Calculated properties

formula & system & theory & remark & bond dissociation energy at 0 K [eV] \\
\hline
the gas-phase dissociation AlCl(OH) → Al(OH) + Cl & - & r²SCAN-D4//ωB97X-D3(BJ) & not checked against measurements & 3.32 \\
I atom loss from gaseous SbH$_2$I to form SbH$_2$ & - & ωB97M-V//ωB97X-D3(BJ) & not checked against measurements & 2.00 \\
gas-phase dissociation RuCpH(CO)2 → RuH(CO)2 + Cp & - & PBE0-D3(BJ)//ωB97X-D3(BJ) & not checked against measurements & 4.48 \\
the gas-phase dissociation InH3(NH3) → InH2(NH3) + H & - & r²SCAN-D4//ωB97X-D3(BJ) & not checked against measurements & 3.05 \\
I atom loss from gaseous IrI(CO) to form Ir(CO) & - & r²SCAN-D4//ωB97X-D3(BJ) & not checked against measurements; a ground state's spin is unsure & 2.45 \\
the gas-phase dissociation InMeCl → InCl + CH3 & - & PBE0-D3(BJ)//ωB97X-D3(BJ) & not checked against measurements & 0.62 \\
gas-phase dissociation Me2SO2 → CH3SO2 + CH3 & parent molecule: dimethyl sulfone & PBE0-D3(BJ)//ωB97X-D3(BJ) & not checked against measurements & 2.92 \\
H atom loss from gaseous NH$_2$Cl to form NHCl & - & PBE0-D3(BJ)//ωB97X-D3(BJ) & not checked against measurements & 3.72 \\
gas-phase dissociation InMe(hfac) → InMe + hfac & hfac: hexafluoroacetylacetonato & r²SCAN-D4//ωB97X-D3(BJ) & not checked against measurements & 2.91 \\
gas-phase dissociation SnHEt → SnEt + H & - & B2GP-PLYP-D3(BJ)//ωB97X-D3(BJ) & not checked against measurements & 2.52 \\
gas-phase dissociation AsH2(SMe) → AsH(SMe) + H & - & r²SCAN-D4//ωB97X-D3(BJ) & not checked against measurements & 2.73 \\
gas-phase dissociation ZrCl4(thf) → ZrCl4 + THF & thf: tetrahydrofuran & PBE0-D3(BJ)//ωB97X-D3(BJ) & not checked against measurements & 0.88 \\